Calculated properties

rev-vdW-DF2//r2SCAN+rVV10 run on LaCl3(10-10), reaction La* + 3 Cl* + H2(g) → La vacancy + LaHCl2(g) + HCl(g) at a top La atom (originally bonded to 8 Cl), 1.96 nm² cell (remark: r2SCAN+rVV10 missed its lab check on which materials etch) finished: overall reaction energy per atom removed = 6.93 eV
r2SCAN+rVV10 run on fluorinated monoclinic ZrO2(-111), with 18.0 F per nm², reaction Zr* + 4 F* + 2 HCOOH(g) → Zr vacancy + ZrF2(HCOO)2(g) + 2 HF(g) at a top Zr atom (originally bonded to 6 F; already out on the surface, 6.4 Å from its lattice site), in a rebuilt form of the surface, 1.33 nm² cell (remark: this method missed its lab check on which materials etch; the surface has many rebuilt forms, and lower ones may exist; the surface is metastable, as it has a lower form) finished: overall reaction energy per atom removed = 2.91 eV